Computed values

amorphous InGaZnO4 surface at a coverage of 6.9 OH per nm², surface Zn atom (bonded to 4 O; 2.6 Å below the adsorbate-free surface's top heavy atom) beside the adsorbed product of the step O-H* + O-AlEt2* → (O)2AlEt* + C2H6 (earlier: AlEt3 monomer binds at O-H and loses Et as C2H6), adsorption density 0.86 nm⁻² by r2SCAN ΔSCF on r2SCAN+rVV10 geometries (remark: its lab check passed, but had no case like this; one small patch, and a learned potential made the glass; the surface is metastable, as it has a lower form; the product may have lower forms) -> Zn 2p3/2 binding energy shift relative to the substrate peak 0.11 eV, Zn 2p3/2 core-level shift excluding final-state screening, relative to the same line of the substrate -0.07 eV, final-state relaxation term in BE(Zn 2p3/2) − BE(substrate Zn 2p3/2) 0.18 eV
TiN(111) with a full NH adlayer extending the nitrogen sublattice, Zn atom (in C2H5Zn; bonded to C, and to 3 N of the surface) of the adsorbed product of the step N-H* + ZnEt2 → N-ZnEt* + C2H6, adsorption density 1.08 nm⁻² by RPBE ΔSCF on r2SCAN+rVV10 geometries (remark: not checked against measurements; an idealized termination; the product may have lower forms; the hole is probably overscreened in this small cell) -> work-function-corrected Zn 2p3/2 core-level shift relative to Zn bonded to 2 C in gaseous ZnEt2 (adsorbate-free surface Φ added) -4.19 eV
(0001)-oriented wurtzite-phase ZnO, surface-hydroxylated to 5.6 bridging OH groups/nm², surface Zn atom (bonded to 3 O, and to O of the adsorbate; 1.4 Å below the adsorbate-free surface's top heavy atom; one of 2 alike) beside the adsorbed product of the step OH* + HCOOH → O2CH* + H2O, adsorption density 0.92 nm⁻² by HSE06 ΔSCF on r2SCAN+rVV10 geometries (remark: the slab has an unscreened polarization field; the slab's own field lowers the top's lines by roughly 0.2 eV against the substrate's; the product may have lower forms) -> Zn 2p3/2 binding energy shift relative to the substrate peak 0.25 eV